Computed values

Formula; Space group; Theory; Average distance between Na and its 8 nearest neighbours [Å]; Average distance between K and its 8 nearest neighbours [Å]
ordered K0.5Na0.5CN; C2/c; r²SCAN; 2.766; 3.027